DFT results

| crystal | space group | system | theory | result |
|---|---|---|---|---|
| Li3B4N5 | Cm, #8 | - | DFT (r2SCAN) | net moment 0.00 μB/atom |
| TiB4 | Immm, #71 | - | DFT-PBE | energy of formation -0.24 eV/atom |
| SrB2O2F4 | P21/c | - | DFT-PBE | net moment 0.00 μB/atom |
| K2MnTe2 | I-42d | - | r2SCAN+rVV10 | calculated band gap 2.19 eV |
| Eu3Be3AsP2 | P-62m | - | r2SCAN+rVV10 | shear modulus 64.6 GPa; Young's modulus 151 GPa |
| BeBO2Br | P21, #4 | - | r2SCAN+rVV10 | shear modulus 23 GPa; Young's modulus 54 GPa |
| Mn2Fe6O11 | C2/m | - | DFT (r2SCAN) | density 5.03 g/cm³; energy above competing phases 65 meV/atom; cohesive energy 5.16 eV/atom; states at Fermi level 0.22 per eV per atom |
| TiFe2BeP | P4/nmm | no spin | r2SCAN+rVV10 | density 5.94 g/cm³; cohesive energy 4.86 eV/atom; states at Fermi level 0.841 per eV per atom |
| NbVF6 | I4/mmm, #139 | - | r2SCAN+U+rVV10 | energy of formation -3.14 eV/atom |
| MnAsTe | P213, #198 | - | DFT (r2SCAN) | energy of formation -0.31 eV/atom |
| CsRbNa4O3 | I4mm, #107 | - | DFT (r2SCAN) | net moment 0.00 μB/atom |
| MnReCl6 | P312, #149 | - | r2SCAN+U | largest atomic moment 4.48 μB; magnetisation 0.00 T; lead of parallel spins over the best other order -12 meV per magnetic atom |
| LaOBr | P4/nmm, #129 | - | DFT (r2SCAN) | energy of formation -3.29 eV/atom |
| MnV2O6 | C2 | - | r2SCAN+U | net moment 0.00 μB/atom |
| Ag2HgGeTe4 | I-42m, #121 | - | DFT (r2SCAN) | density 6.42 g/cm³; energy above competing phases -9 meV/atom; cohesive energy 2.52 eV/atom; states at Fermi level 0.014 per eV per atom |
| BaNiS2 | I212121, #24 | - | DFT (r2SCAN) | largest atomic moment 1.20 μB; magnetisation 0.00 T; lead of parallel spins over the best other order -33 meV per magnetic atom |